Calculated properties

We ran r2SCAN ΔSCF on Zr-site W in m-ZrO2 (charge +2, atom: Zr with 7 O at 2.04 to 2.22 Å, 4.0 Å from the defect) (remark: such values missed their lab check, which had only other elements) and found that its E_B(Zr 3d) − E_B(Zr 3d, perfect crystal) is 0.49 eV, its Zr 3d BE shift due to initial-state effects, relative to the perfect lattice is 0.50 eV and its final-state contribution to the Zr 3d core-level shift relative to the perfect crystal is -0.01 eV.
We ran HSE06 ΔSCF on a Zr atom (bonded to 6 O at 1.97 to 2.25 Å; 2.4 Å from the defect's centre; 1.1 Å into the orthorhombic Hf0.5Zr0.5O2 from the interface) at an O vacancy (charge +2; 0.3 Å into the orthorhombic Hf0.5Zr0.5O2 from the interface) in a stack of orthorhombic Hf0.5Zr0.5O2(100) film on an amorphous SiO2 substrate (remark: atoms' shifts narrowly missed their lab check; one small model of the interface; the alloy is an ordered stand-in; includes a wider rearrangement of the stack; atoms move off their sites; the defect has rebonded away from its first site) and found that its core-level Zr 3d binding-energy shift (relative to the mean line inside the orthorhombic Hf0.5Zr0.5O2 without the defect) is 0.54 eV.